Simulation summary

fcc Au by PBEsol → theoretical band gap 0.00 eV; vs measured: band gap 0 eV (a metal, no gap)
LaMnCuIr2As12 (No. 2) by PBE → density of states within about 0.4 eV of the Fermi level 0.455 states/eV per atom
In2SbF, two-dimensional structure by PBEsol (remark: doubtful) → hole mass (harmonic mean over directions) 0.079 m_e
Pt4GeSi3 (No. 6), -1.5% uniaxial strain along [010], other dimensions held by PBEsol → mean distance to the nearest neighbour 2.429 Å, shortest distance from Ge to its first shell of neighbours 2.497 Å, longest distance from Ge to its first shell of neighbours 2.880 Å